Calculated properties

With DFT-HSE06, we obtain for the (101) Ba5Mg4In4 surface [C2/m, #12] (film 14.1 angstroms in thickness) (remark: doubtful: it includes the strain energy of another functional's geometry) a surface energy γ of 0.54 J m-2.
Calculations on Ca substituting for Zr in rock-salt ZrC [Fm-3m] (1 in 16) with DFT-r2SCAN yield an a-axis length of 4.730 angstrom, a ⟨dNN⟩ (dopant site, 6-fold coordination) of 2.454 angstrom and a relative change in volume per atom of 1.166 %.